Calculated properties

PBEsol+DMFT predicts that tetragonal In2CuMnS4 (space group #121) has a maximum long-time d-shell magnetic moment in the paramagnetic phase of 4.118 Bohr magnetons and an instantaneous d-shell moment (maximum over sites) of 4.177 Bohr magnetons. r2SCAN+D3(BJ)-ATM gives a neutral native Ge interstitial in tetragonal Y2Pt4Ge3Si (space group #115) (supercell of 30 atoms) a density of states within about 0.4 eV of the Fermi energy of 0.335 states/eV per atom. PBEsol gives Hf substituting for Mo (next to 2 Mo and 6 V) in V3Mo4 (space group R-3) (1 in 16) a density of states within about 0.4 eV of the Fermi energy of 0.813 states/eV per atom. MACE-MPA-0 (machine-learned potential) gives a neutral native Mn interstitial in tetragonal MnAu5Cu (space group #123) (relative to the pure elements, supercell of 28 atoms) a defect formation energy of -0.26 eV. HSE06 predicts that FrZnI3 (space group Cmc21) has a computed lowest direct bandgap of 4.161 eV. r2SCAN+D3(BJ)-ATM predicts that orthorhombic YPd2Ga (space group #62) has a volume of 18.0 A^3/atom. RPA@r2SCAN gives cubic H8N2ClF (space group #216) (remark: doubtful: the cell and its end members may not have kept one structure) a ΔH_mix relative to H4NF (P-43m) and H4NCl (P-43m) of 41.92 meV per atom. r2SCAN gives the (100) surface of ThPt2B2C (space group I4/mmm) (5.7 Å film) a work function of 4.28 eV. PBEsol gives hexagonal PdNiSn (space group #189) a density of states within about 0.2 eV of the Fermi energy of 0.307 states/eV per atom. SevenNet-0 (machine-learned potential) gives rhombohedral Sc4Pt2AgZn (space group #166) a Hill-averaged shear modulus GH of 20.25 GPa, a Young's modulus (Voigt–Reuss–Hill average) of 57.00 GPa, a stiffness matrix element C11 of 139.2 GPa, a stiffness matrix element C12 of 104.1 GPa, a stiffness matrix element C13 of 80.07 GPa and a stiffness matrix element C33 of 124.6 GPa. r2SCAN+rVV10 predicts that tetragonal Ti2WAl(110) (space group #123) (4.6 Å thick film) has a density of states within about 0.2 eV of the Fermi energy of 1.127 states/eV per atom. PET-OMat-S (machine-learned potential) gives a neutral missing Ge atom in rhombohedral SrNiGe2 (space group #166) (relative to the pure elements, supercell of 32 atoms) a defect formation energy of 1.34 eV. r2SCAN predicts that In2PSb (space group Cm) has a formation enthalpy of -0.27 eV atom⁻¹. r2SCAN predicts that a Pb-on-Si substitution in tetragonal Zn2SnSiP4 (space group #82) (1 of 5 replaced) has a cell parameter a of 5.544 Å, a unit-cell edge length c of 11.02 Å, an average bond length at the dopant site (4 nearest neighbors) of 2.579 Å and a change in cell volume per atom of 2.287 %. PET-OMAD-S (machine-learned potential) gives a neutral missing Pt atom in trigonal Sr6RhPt (space group #163) (relative to the pure elements, supercell of 32 atoms) a defect formation energy of 1.69 eV. LDA gives a neutral missing Te atom in a sheet of AlGeTe3 (supercell of 40 atoms) an electron affinity of 4.45 eV.